DFT results

CaIrGe₃ [I4mm, tetragonal]
functional: DFT (r2SCAN)
crystal density: 7.675 g/cm^3
mean NN distance: 2.574 Å
lattice parameter along the a axis: 4.411 Å
unit-cell parameter c: 10.01 Å
average distance from the Ge site to its first coordination shell: 2.432 Å

KSbF₆ (potassium hexafluoroantimonate(V)) [R3̄, rhombohedral]
functional: DFT (r2SCAN)
crystal density: 3.831 g/cm^3
mean NN distance: 2.015 Å
average distance from the Sb site to its 6 nearest neighbors: 1.895 Å
observed: KSbF6 (cubic, Ia-3): density 3.457 g/cm³

Li₂CdSiSe₂STe [Cm, monoclinic]
functional: DFT (r2SCAN)
crystal density: 4.004 g/cm^3
mean NN distance: 2.351 Å
lattice parameter along the a axis: 8.220 Å
length of lattice vector b: 8.172 Å
unit-cell parameter c: 7.026 Å
lattice angle β of the conventional cell: 124.0 deg

LiNaNb₂Se₆ [Pmm2, orthorhombic]
functional: DFT-PBEsol
crystal density: 4.227 g/cm^3
mean NN distance: 2.521 Å
lattice parameter along the a axis: 4.939 Å
length of lattice vector b: 9.580 Å
unit-cell parameter c: 5.725 Å
average distance from the Se site to its first coordination shell: 2.533 Å

FeRu₃Al₈ [Immm, orthorhombic]
functional: DFT (r2SCAN)
crystal density: 5.925 g/cm^3
mean NN distance: 2.545 Å
lattice parameter along the a axis: 4.371 Å
length of lattice vector b: 8.437 Å
unit-cell parameter c: 8.739 Å
average distance between Ru and its 14 nearest neighbours: 2.762 Å

HfPtS3Te [P3m1]
functional: r2SCAN+D3(BJ)
crystal density: 7.239 g/cm^3
mean NN distance: 2.530 Å
lattice parameter along the a axis: 3.697 Å
unit-cell parameter c: 11.58 Å
average distance from the Hf site to its 6 nearest neighbors: 2.556 Å

Ga2Ge2O7 [Fd-3m]
functional: hybrid DFT (HSE06)
crystal density: 6.306 g/cm^3
mean NN distance: 1.901 Å
lattice parameter along the a axis: 9.419 Å
average distance between Ga and its 2 nearest neighbours: 2.039 Å

NbB₂ (niobium diboride) [P6₃/mmc, hexagonal]
functional: DFT (r2SCAN)
crystal density: 6.422 g/cm^3
mean NN distance: 1.961 Å
lattice parameter along the a axis: 3.055 Å
unit-cell parameter c: 14.66 Å
average distance from the Nb site to its 10 nearest neighbors: 2.424 Å
observed: NbB2 (P6/mmm): density 6.9 g/cm³

MnZnSn [P4/nmm]
functional: DFT (r2SCAN)
remark: not the ground state
crystal density: 7.230 g/cm^3
mean NN distance: 2.699 Å
lattice parameter along the a axis: 4.169 Å
unit-cell parameter c: 6.316 Å
average distance from the Sn site to its 9 nearest neighbors: 2.868 Å

Ga₃Al₄Sb₇ [R3m, rhombohedral]
functional: DFT (r2SCAN)
crystal density: 4.749 g/cm^3
mean NN distance: 2.663 Å
lattice parameter along the a axis: 4.357 Å
unit-cell parameter c: 74.61 Å
average distance from the Sb site to its 4 nearest neighbors: 2.667 Å

Sr₂NiAu₃Zn₄ [Amm2, orthorhombic]
functional: DFT (r2SCAN)
crystal density: 8.861 g/cm^3
mean NN distance: 2.636 Å
lattice parameter along the a axis: 6.121 Å
length of lattice vector b: 6.040 Å
unit-cell parameter c: 11.01 Å
average distance between Au and its 5 nearest neighbours: 2.659 Å

Ca₂MnO₃ [Immm, orthorhombic]
functional: DFT (r2SCAN)
crystal density: 3.995 g/cm^3
mean NN distance: 2.048 Å
lattice parameter along the a axis: 3.313 Å
length of lattice vector b: 3.785 Å
unit-cell parameter c: 12.14 Å
average distance from the Mn site to its 4 nearest neighbors: 1.920 Å

LuSeCl [F4̄3m, cubic]
functional: hybrid DFT (HSE06)
crystal density: 6.483 g/cm^3
mean NN distance: 2.887 Å
lattice parameter along the a axis: 6.668 Å
average distance from the Lu site to its 8 nearest neighbors: 2.887 Å

GaY2ScN4 [Cm]
functional: DFT (r2SCAN)
crystal density: 5.647 g/cm^3
mean NN distance: 2.175 Å
lattice parameter along the a axis: 10.84 Å
length of lattice vector b: 3.265 Å
unit-cell parameter c: 5.835 Å
lattice angle β of the conventional cell: 97.03 deg

HfWMo₂Se₈ [C2, monoclinic]
functional: r2SCAN+rVV10
crystal density: 7.578 g/cm^3
mean NN distance: 2.548 Å
lattice parameter along the a axis: 6.838 Å
length of lattice vector b: 11.75 Å
unit-cell parameter c: 6.693 Å
lattice angle β of the conventional cell: 104.9 deg

Sc₂IrCo [Fm3̄m, cubic]
functional: DFT (r2SCAN)
crystal density: 8.712 g/cm^3
mean NN distance: 2.764 Å
lattice parameter along the a axis: 6.383 Å
average distance from the Co site to its 8 nearest neighbors: 2.764 Å

Na2HgSiSe4 [I-42m]
functional: DFT (r2SCAN)
crystal density: 4.349 g/cm^3
mean NN distance: 2.471 Å
lattice parameter along the a axis: 5.811 Å
unit-cell parameter c: 13.36 Å
average distance between Na and its 4 nearest neighbours: 2.829 Å

Mg₂GeTe₄ [I4̄2m, tetragonal]
functional: hybrid DFT (HSE06)
crystal density: 4.240 g/cm^3
mean NN distance: 2.650 Å
lattice parameter along the a axis: 6.615 Å
unit-cell parameter c: 11.31 Å
average distance from the Mg site to its 4 nearest neighbors: 2.805 Å

IrNi₂Ge₄ [R3̄m, rhombohedral]
functional: DFT (r2SCAN)
crystal density: 9.418 g/cm^3
mean NN distance: 2.437 Å
lattice parameter along the a axis: 3.775 Å
unit-cell parameter c: 25.72 Å
average distance from the Ir site to its 8 nearest neighbors: 2.538 Å

SrTiO3 [R-3]
functional: DFT (r2SCAN)
crystal density: 4.608 g/cm^3
mean NN distance: 1.999 Å
lattice parameter along the a axis: 5.378 Å
unit-cell parameter c: 15.84 Å
average distance between Sr and its 6 nearest neighbours: 2.511 Å
observed: SrTiO3 (tausonite, cubic perovskite, Pm-3m): density 5.12 g/cm³

Ta₂MoPd [Fm3̄m, cubic]
functional: DFT (r2SCAN)
crystal density: 14.13 g/cm^3
mean NN distance: 2.782 Å
lattice parameter along the a axis: 6.425 Å
average distance from the Ta site to its 8 nearest neighbors: 2.782 Å

PtCd₅ [P6̄m2, hexagonal]
functional: DFT (r2SCAN)
crystal density: 10.52 g/cm^3
mean NN distance: 2.938 Å
lattice parameter along the a axis: 3.103 Å
unit-cell parameter c: 14.33 Å
average distance from the Cd site to its 12 nearest neighbors: 3.065 Å

TlAsSe2 [R3m]
functional: hybrid DFT (HSE06)
crystal density: 6.979 g/cm^3
mean NN distance: 2.799 Å
lattice parameter along the a axis: 3.914 Å
unit-cell parameter c: 23.53 Å
average distance from the Se site to its 3 nearest neighbors: 2.709 Å

CGe₂Si₅ [P3m1, trigonal]
functional: DFT (r2SCAN)
crystal density: 3.348 g/cm^3
mean NN distance: 2.226 Å
lattice parameter along the a axis: 3.713 Å
unit-cell parameter c: 12.37 Å
average distance from the C site to its 4 nearest neighbors: 2.174 Å

antiperovskite Lu₃AlC
functional: DFT (r2SCAN)
crystal density: 8.921 g/cm^3
mean NN distance: 2.554 Å
lattice parameter along the a axis: 4.717 Å
average distance from the Lu site to its 2 nearest neighbors: 2.359 Å

K₂CuI [Cmcm, orthorhombic]
functional: DFT (r2SCAN)
crystal density: 2.818 g/cm^3
mean NN distance: 3.135 Å
lattice parameter along the a axis: 5.086 Å
length of lattice vector b: 27.11 Å
unit-cell parameter c: 4.592 Å
average distance from the I site to its 6 nearest neighbors: 3.473 Å

BaCd₂O₃ [Immm, orthorhombic]
functional: hybrid DFT (HSE06)
crystal density: 7.301 g/cm^3
mean NN distance: 2.346 Å
lattice parameter along the a axis: 3.456 Å
length of lattice vector b: 5.186 Å
unit-cell parameter c: 10.41 Å
average distance from the Cd site to its 6 nearest neighbors: 2.442 Å

Na2YScSe2S2 [P2/m]
functional: DFT (r2SCAN)
crystal density: 3.644 g/cm^3
mean NN distance: 2.742 Å
lattice parameter along the a axis: 6.850 Å
length of lattice vector b: 3.954 Å
unit-cell parameter c: 7.157 Å
lattice angle β of the conventional cell: 109.1 deg

AgGaSnSe4 [I-4]
functional: DFT (r2SCAN)
crystal density: 5.281 g/cm^3
mean NN distance: 2.477 Å
lattice parameter along the a axis: 5.960 Å
unit-cell parameter c: 10.84 Å
average distance from the Sn site to its 4 nearest neighbors: 2.559 Å
observed: AgGaSnSe4 (tetragonal): density 5.419 g/cm³ (calculated from X-ray cell)

CeSnO4 [P4/nmm], 2 + 2 superlattice
functional: hybrid DFT (HSE06)
crystal density: 7.467 g/cm^3
mean NN distance: 2.252 Å
lattice parameter along the a axis: 3.695 Å
unit-cell parameter c: 10.52 Å
average distance between Ce and its 8 nearest neighbours: 2.307 Å
average distance between Sn and its 8 nearest neighbours: 2.229 Å

Cd₂PtAg [Pmmm, orthorhombic]
functional: DFT-PBEsol
crystal density: 12.66 g/cm^3
mean NN distance: 2.861 Å
lattice parameter along the a axis: 2.937 Å
length of lattice vector b: 3.911 Å
unit-cell parameter c: 6.027 Å
average distance from the Cd site to its 14 nearest neighbors: 3.050 Å

Hf₂CAl [R3m, rhombohedral]
functional: DFT (r2SCAN)
crystal density: 9.927 g/cm^3
mean NN distance: 2.443 Å
lattice parameter along the a axis: 3.255 Å
unit-cell parameter c: 21.66 Å
average distance from the Al site to its 13 nearest neighbors: 3.174 Å
observed: Hf2CAl (P63/mmc): density 9.94 g/cm³ (theoretical density from lattice parameters)